First-principles data

Calculations on a slab cut parallel to the (010) plane of BaMgF4 (~7 Å thick) with r2SCAN yield an E_vac − E_VBM of 8.72 eV.